Simulation summary

According to r²SCAN+rVV10, K2LaInBr6 (potassium lanthanum indium bromide) (#14) has a number of 3p electrons per potassium atom in filled states of 6.0, an occupied K 3p band center relative to the valence band maximum of -13.06 eV, a number of 5d electrons per lanthanum atom in filled states of 1.6, a number of 4f electrons per lanthanum atom in filled states of 0.2, an occupied La 4f band center relative to the valence band maximum of -1.87 eV and a number of 5s electrons per indium atom in filled states of 1.9.

At the r2SCAN level, MgNb4Se8 (magnesium niobium selenide) (#12) shows a number of 4d electrons per niobium atom in filled states of 4.0, a DOS-weighted average of E − E_F over occupied Nb 4d states of -2.72 eV, a number of 4p electrons per selenium atom in filled states of 4.5 and a DOS-weighted average of E − E_F over occupied Se 4p states of -3.10 eV.

At the r²SCAN+rVV10 level, C14H28Eu2N4O24 (P-1) shows a number of 4f electrons per europium atom in filled states of 6.1, an occupied Eu 4f band center relative to the valence band maximum of -0.82 eV, a number of 2p electrons per carbon atom in filled states of 2.2, an occupied C 2p band center relative to the valence band maximum of -5.43 eV, a number of 2p electrons per oxygen atom in filled states of 4.8 and an occupied O 2p band center relative to the valence band maximum of -3.08 eV.

At the r²SCAN+rVV10 level, MnSnTe2 (R-3m) shows a number of 3d electrons per manganese atom in filled states of 5.4, a DOS-weighted average of E − E_F over occupied Mn 3d states of -4.29 eV, a number of 5s electrons per tin atom in filled states of 1.9, a DOS-weighted average of E − E_F over occupied Sn 5s states of -6.80 eV, a number of 5p electrons per tin atom in filled states of 1.9 and a number of 5s electrons per tellurium atom in filled states of 1.8.

According to r2SCAN, YZrFe8B2 (yttrium zirconium iron boride) (#191) has a number of 4d electrons per yttrium atom in filled states of 2.3, a DOS-weighted average of E − E_F over occupied Y 4d states of -2.45 eV, a number of 4d electrons per zirconium atom in filled states of 3.0, a DOS-weighted average of E − E_F over occupied Zr 4d states of -2.66 eV, a number of 3d electrons per iron atom in filled states of 6.7 and a DOS-weighted average of E − E_F over occupied Fe 3d states of -2.62 eV.

According to r²SCAN+rVV10, ammonium hexachloropalladate ((NH4)2PdCl6) (#225) has a number of 3p electrons per chlorine atom in filled states of 5.4 and an occupied Cl 3p band center relative to the valence band maximum of -1.47 eV.

According to r²SCAN+rVV10, Cr2Se2IBr (Pmm2) has a number of 4p electrons per bromine atom in filled states of 5.4 and an occupied Br 4p band center relative to the valence band maximum of -2.95 eV.

At the r²SCAN+rVV10 level, K2AgNbS4 (potassium silver niobium sulfide) (#70) shows a number of 3p electrons per potassium atom in filled states of 6.0, an occupied K 3p band center relative to the valence band maximum of -13.90 eV, a number of 4d electrons per silver atom in filled states of 9.7, an occupied Ag 4d band center relative to the valence band maximum of -4.06 eV, a number of 4d electrons per niobium atom in filled states of 4.0 and a number of 3p electrons per sulfur atom in filled states of 4.7.

According to r²SCAN+U, Cs2RbTiF6 (cesium rubidium titanium fluoride) (#2) has a number of 5p electrons per cesium atom in filled states of 6.0, an occupied Cs 5p band center relative to the valence band maximum of -9.28 eV, a number of 4p electrons per rubidium atom in filled states of 6.0, an occupied Rb 4p band center relative to the valence band maximum of -11.36 eV, a number of 3d electrons per titanium atom in filled states of 2.0 and an occupied Ti 3d band center relative to the valence band maximum of -3.65 eV.

According to r2SCAN, Ba5Sb2O10 (Cmc21) has a number of 2p electrons per oxygen atom in filled states of 5.2 and an occupied O 2p band center relative to the valence band maximum of -2.13 eV.

According to r2SCAN, CsNaC2 (cesium sodium carbide) (#57) has a number of 5p electrons per cesium atom in filled states of 5.9, an occupied Cs 5p band center relative to the valence band maximum of -7.90 eV, a number of 2p electrons per carbon atom in filled states of 3.3 and an occupied C 2p band center relative to the valence band maximum of -1.23 eV.

At the r²SCAN+U level, CoAcAsO6 (#5) shows a number of 4s electrons per arsenic atom in filled states of 0.7, an occupied As 4s band center relative to the valence band maximum of -8.85 eV, a number of 4p electrons per arsenic atom in filled states of 1.1, an occupied As 4p band center relative to the valence band maximum of -5.20 eV, a number of 2p electrons per oxygen atom in filled states of 4.8 and an occupied O 2p band center relative to the valence band maximum of -2.55 eV.

At the r²SCAN+U level, KNaV4O9·2H2O (#15) shows a number of 1s electrons per hydrogen atom in filled states of 0.3 and an occupied H 1s band center relative to the valence band maximum of -8.22 eV.

At the r2SCAN level, Sc2AgSi2 (scandium silver silicide) (#127) shows a number of 3d electrons per scandium atom in filled states of 2.0, a DOS-weighted average of E − E_F over occupied Sc 3d states of -1.87 eV, a number of 4d electrons per silver atom in filled states of 9.7, a DOS-weighted average of E − E_F over occupied Ag 4d states of -5.42 eV, a number of 3p electrons per silicon atom in filled states of 3.2 and a DOS-weighted average of E − E_F over occupied Si 3p states of -3.16 eV.

At the r2SCAN level, the La-Zn-In compound La2Zn2In (#65) shows a number of 5d electrons per lanthanum atom in filled states of 2.5, a DOS-weighted average of E − E_F over occupied La 5d states of -1.67 eV, a number of 4f electrons per lanthanum atom in filled states of 0.1, a DOS-weighted average of E − E_F over occupied La 4f states of -1.04 eV, a number of 3d electrons per zinc atom in filled states of 9.9 and a DOS-weighted average of E − E_F over occupied Zn 3d states of -7.29 eV.

At the r²SCAN+rVV10 level, C15H14N2O (#2) shows a number of 2p electrons per carbon atom in filled states of 2.8, an occupied C 2p band center relative to the valence band maximum of -4.40 eV, a number of 1s electrons per hydrogen atom in filled states of 0.7, an occupied H 1s band center relative to the valence band maximum of -5.54 eV, a number of 2p electrons per oxygen atom in filled states of 4.7 and an occupied O 2p band center relative to the valence band maximum of -2.79 eV.

At the r2SCAN level, Li2MgHfO4 (lithium magnesium hafnium oxide) (#119) shows a number of 5d electrons per hafnium atom in filled states of 1.8, an occupied Hf 5d band center relative to the valence band maximum of -3.42 eV, a number of 2p electrons per oxygen atom in filled states of 5.2 and an occupied O 2p band center relative to the valence band maximum of -2.12 eV.

According to r2SCAN, Ba6CuIn2N (barium copper indium nitride) (#12) has a number of 5p electrons per barium atom in filled states of 6.0, a DOS-weighted average of E − E_F over occupied Ba 5p states of -14.08 eV, a number of 3d electrons per copper atom in filled states of 9.9, a DOS-weighted average of E − E_F over occupied Cu 3d states of -3.15 eV, a number of 5s electrons per indium atom in filled states of 1.7 and a DOS-weighted average of E − E_F over occupied In 5s states of -4.71 eV.

According to r2SCAN, TiNi2B4 (titanium nickel boride) (#71) has a number of 3d electrons per titanium atom in filled states of 2.9, a DOS-weighted average of E − E_F over occupied Ti 3d states of -3.34 eV, a number of 3d electrons per nickel atom in filled states of 8.7, a DOS-weighted average of E − E_F over occupied Ni 3d states of -2.91 eV, a number of 2p electrons per boron atom in filled states of 2.7 and a DOS-weighted average of E − E_F over occupied B 2p states of -5.43 eV.

According to r2SCAN, the Mg-Ru-Al compound MgRu2Al3 (#123) has a number of 4d electrons per ruthenium atom in filled states of 7.7, a DOS-weighted average of E − E_F over occupied Ru 4d states of -2.34 eV, a number of 3p electrons per aluminum atom in filled states of 2.2 and a DOS-weighted average of E − E_F over occupied Al 3p states of -3.66 eV.

According to r²SCAN+rVV10, Y5Br8 (yttrium bromide) (#12) has a number of 4d electrons per yttrium atom in filled states of 1.8, a DOS-weighted average of E − E_F over occupied Y 4d states of -3.15 eV, a number of 4p electrons per bromine atom in filled states of 5.3 and a DOS-weighted average of E − E_F over occupied Br 4p states of -5.88 eV.

At the r²SCAN+rVV10 level, Ba3Ge2Bi2 (#71) shows a number of 6s electrons per bismuth atom in filled states of 1.8, a DOS-weighted average of E − E_F over occupied Bi 6s states of -10.81 eV, a number of 6p electrons per bismuth atom in filled states of 4.2 and a DOS-weighted average of E − E_F over occupied Bi 6p states of -2.18 eV.

According to r2SCAN, the Zr-Ti-Ga compound Zr6TiGa2 (#189) has a number of 4p electrons per gallium atom in filled states of 2.5 and a DOS-weighted average of E − E_F over occupied Ga 4p states of -1.82 eV.

According to r²SCAN+rVV10, TlCaScCl6 (thallium calcium scandium chloride) (#163) has a number of 6s electrons per thallium atom in filled states of 2.0, an occupied Tl 6s band center relative to the valence band maximum of -2.78 eV, a number of 6p electrons per thallium atom in filled states of 0.7, a number of 3d electrons per scandium atom in filled states of 1.5, a number of 3p electrons per chlorine atom in filled states of 5.6 and an occupied Cl 3p band center relative to the valence band maximum of -2.07 eV.